Calculated properties

PET-OMat-S (machine-learned potential) run on rhombohedral SnZnAs₂ (space group R3m) finished: relative total energy (I4̄2d phase taken as zero) = 31.28 meV atom⁻¹
HSE06+D3(BJ) run on CdI2-type SiS₂ (remark: doubtful: it includes the strain energy of another functional's geometry) finished: relative total energy (I4̄2d phase taken as zero) = 43.15 meV atom⁻¹
MS2 run on AgAlSe2 (space group P42/m) (remark: doubtful: it includes the strain energy of another functional's geometry) finished: relative total energy (I4̄2d phase taken as zero) = 59.52 meV atom⁻¹
PBEsol run on AgAlS2 (space group R3m) finished: relative total energy (I4̄2d phase taken as zero) = 43.99 meV atom⁻¹
optB88-vdW run on tetragonal GaAgSe₂ (space group P4̄m2) (remark: doubtful: it includes the strain energy of another functional's geometry) finished: relative total energy (I4̄2d phase taken as zero) = 31.33 meV atom⁻¹
AM05 run on CuAu-type InCuS₂ (remark: doubtful: it includes the strain energy of another functional's geometry) finished: relative total energy (I4̄2d phase taken as zero) = 1.58 meV atom⁻¹